Simulation summary

- orthorhombic B2NP (space group Pmn21): DFT-PBEsol computed bandgap energy 0.17 eV